rev-vdW-DF2 predicts that SiIN(C(CH₃)(NCH₃))(CH₃) adsorbed at the δ-Ni₂Si(100) facet terminated by nickel atoms (cell edges ordered b < a < c) (remark: an adsorbate has partly split) has a shortest N–Ni bond length between adsorbate and surface of 1.97 Å, a shortest Si–Ni bond length between adsorbate and surface of 2.15 Å, a shortest Si_ads–Si_surf distance of 2.85 Å, a shortest I–Ni bond length between adsorbate and surface of 2.55 Å, a longest C-N bond length in the adsorbate of 1.46 Å and an internal C-C bond length of the adsorbate of 1.50 Å.

rev-vdW-DF2 predicts that N(CH₃)₃ on the (111) surface of nickel has a shortest N–Ni bond length between adsorbate and surface of 2.11 Å and an adsorbate C–N bond length of 1.48 Å.